Task: estimate the HSE06 result for KLiCd3O4 (Cm) (remark: doubtful: the result may have an error that comes from the set-up or the analysis).
Answer: mean distance from the Cd site to its first shell of neighbours 2.211 Å